1. ZrMoN2 [P-6m2], (11-20) surface, 4.5 Å film: PBEsol mean NN distance 2.040 Å, geometric slab thickness excluding atomic radii 3.031 Å, separation of the closest pair of atoms 2.010 Å
2. rhombohedral boron oxide (B$_2$O$_3$) [R$\bar{3}$c], 2D form, 4L: r2SCAN+rVV10 mean NN distance 1.367 Å, geometric thickness (center to center of the outermost atoms) 8.935 Å, mean layer spacing 2.972 Å
3. NbS2 [P42/mnm], (100) surface, 15.0 Å film: PBEsol mean NN distance 2.374 Å, geometric slab thickness excluding atomic radii 14.69 Å, separation of the closest pair of atoms 2.300 Å
4. orthorhombic Mg$_3$NiC$_4$ [Immm], (010) slab, 6.5 Å thick layer: PBEsol mean NN distance 1.762 Å, geometric slab thickness excluding atomic radii 5.475 Å, separation of the closest pair of atoms 1.290 Å
5. beta-tin, (110) slab, 4.2 Å thick layer: PBE mean NN distance 2.957 Å, geometric slab thickness excluding atomic radii 1.923 Å, separation of the closest pair of atoms 2.957 Å
6. tetragonal MgSc$_2$Ga$_2$ [P4/mbm], (100) slab, 14.5 Å thick layer: PBEsol mean NN distance 2.714 Å, geometric slab thickness excluding atomic radii 13.11 Å, separation of the closest pair of atoms 2.530 Å
7. cubic MgLiBi [F$\bar{4}$3m], (110) slab, 9.2 Å thick layer: PBEsol (remark: doubtful: the cells may differ in a second way, such as a distortion that only some of them made, so their differences needn't come from the stated change) mean NN distance 2.820 Å, geometric slab thickness excluding atomic radii 7.937 Å, separation of the closest pair of atoms 2.785 Å
8. tetragonal WRuO$_4$ [P$\bar{4}$2$_1$m], (001) slab, 5.7 Å thick layer: PBEsol mean NN distance 1.834 Å, geometric slab thickness excluding atomic radii 4.664 Å, separation of the closest pair of atoms 1.804 Å
9. monoclinic SnGe$_2$O$_6$ [C2]: PBEsol (remark: doubtful) mean NN distance 1.775 Å, Ge–neighbour distance averaged over the 4 closest atoms 1.759 Å
10. monoclinic Ni$_3$Ga$_2$Sb$_2$ [C2/m], (110) slab, 7.3 Å thick layer: PBE mean NN distance 2.402 Å, geometric slab thickness excluding atomic radii 5.923 Å, separation of the closest pair of atoms 2.347 Å
11. orthorhombic Ta$_3$CN$_2$ [Amm2], (010) slab, 9.2 Å thick layer: PBEsol mean NN distance 2.047 Å, geometric slab thickness excluding atomic radii 8.185 Å, separation of the closest pair of atoms 1.980 Å
12. tetragonal Mg$_2$SnSiN$_4$ [I$\bar{4}$], (100) slab, 4.7 Å thick layer: PBEsol mean NN distance 1.898 Å, geometric slab thickness excluding atomic radii 2.519 Å, separation of the closest pair of atoms 1.748 Å
13. YMn2GeC [Cmcm], (100) surface, 3.7 Å film: PBEsol mean NN distance 2.031 Å, geometric slab thickness excluding atomic radii 2.328 Å, separation of the closest pair of atoms 1.787 Å
14. trigonal InGaP$_2$ [P3m1], (11$\bar{2}$0) slab, 8.1 Å thick layer: PBE mean NN distance 2.405 Å, geometric slab thickness excluding atomic radii 6.737 Å, separation of the closest pair of atoms 2.326 Å
15. trigonal Al$_5$InN$_6$ [P31m], (10$\bar{1}$0) slab, 4.8 Å thick layer: PBE mean NN distance 1.852 Å, geometric slab thickness excluding atomic radii 3.627 Å, separation of the closest pair of atoms 1.796 Å
16. tetragonal CoCu$_2$ [I4/mmm], (001) slab, 22.5 Å thick layer: PBE mean NN distance 2.493 Å, geometric slab thickness excluding atomic radii 20.47 Å, separation of the closest pair of atoms 2.493 Å
17. tetragonal KFe$_2$As$_2$ [I4/mmm], (101) slab, 3.6 Å thick layer: PBEsol mean NN distance 2.513 Å, geometric slab thickness excluding atomic radii 2.672 Å, separation of the closest pair of atoms 2.308 Å
18. delta-hafnium nitride, (110) slab, 14.5 Å thick layer: PBE mean NN distance 2.217 Å, geometric slab thickness excluding atomic radii 12.68 Å, separation of the closest pair of atoms 2.140 Å
19. Ta2Mo2CN [I-4m2], (100) surface, 4.3 Å film: PBEsol mean NN distance 2.096 Å, geometric slab thickness excluding atomic radii 2.896 Å, separation of the closest pair of atoms 2.062 Å
20. trigonal CoPtCu [P3m1], (11$\bar{2}$0) slab, 5.3 Å thick layer: PBEsol mean NN distance 2.406 Å, geometric slab thickness excluding atomic radii 4.022 Å, separation of the closest pair of atoms 2.316 Å
21. Rb2K3Cl5 [C2/m], (010) surface, 5.3 Å film: PBEsol mean NN distance 3.155 Å, geometric slab thickness excluding atomic radii 2.900 Å, separation of the closest pair of atoms 3.121 Å
22. Cd4SeTe3 [R3m], (11-20) surface, 11.5 Å film: PBE mean NN distance 2.762 Å, geometric slab thickness excluding atomic radii 9.863 Å, separation of the closest pair of atoms 2.616 Å
23. monoclinic WMo$_2$S$_6$ [Cm], 2D form, 3L: PBE+D3(BJ) mean NN distance 2.402 Å, geometric thickness (center to center of the outermost atoms) 15.19 Å, mean layer spacing 6.024 Å
24. NbWO$_4$, (010)-oriented slab, ~11 Å thick ({110} of the parent tetragonal lattice), outermost O replaced by S: PBE mean NN distance 2.026 Å, geometric thickness (center to center of the outermost atoms) 11.04 Å, distance from a substituted site to the nearest host atom in the film 2.300 Å
25. NbHfO4 [Pmmn], (010)-oriented surface, 5.4-Å-thick slab: PBE mean NN distance 2.042 Å, geometric slab thickness excluding atomic radii 3.998 Å, separation of the closest pair of atoms 1.985 Å
26. cubic tin carbide (SnC) [Fm$\bar{3}$m], (001) slab, 4.7 Å thick layer: PBEsol mean NN distance 2.311 Å, geometric slab thickness excluding atomic radii 2.337 Å, separation of the closest pair of atoms 2.311 Å
27. monoclinic TiSn$_2$Se$_6$ [C2/m], 2D form, 2L: PBE+D3(BJ) mean NN distance 2.632 Å, geometric thickness (center to center of the outermost atoms) 9.361 Å, mean layer spacing 5.983 Å
28. rhombohedral InBP$_2$ [R3m], (11$\bar{2}$0) slab, 3.7 Å thick layer: PBE mean NN distance 2.050 Å, geometric slab thickness excluding atomic radii 2.698 Å, separation of the closest pair of atoms 1.873 Å
29. wolframite indium tantalate [P2/c], (001) slab, 10.3 Å thick layer: r2SCAN mean NN distance 1.942 Å, geometric slab thickness excluding atomic radii 9.504 Å, separation of the closest pair of atoms 1.823 Å
30. orthorhombic LaSO [Cmce], (110) slab, 8.1 Å thick layer: PBE mean NN distance 2.212 Å, geometric slab thickness excluding atomic radii 7.146 Å, separation of the closest pair of atoms 2.114 Å
31. TiW [Cmmm], (010) surface, 13.7 Å film: PBE mean NN distance 2.713 Å, geometric slab thickness excluding atomic radii 11.52 Å, separation of the closest pair of atoms 2.650 Å
32. tetragonal Ti$_2$GaAl [P4/mmm], (110) slab, 4.0 Å thick layer: PBE mean NN distance 2.757 Å, geometric slab thickness excluding atomic radii 2.046 Å, separation of the closest pair of atoms 2.697 Å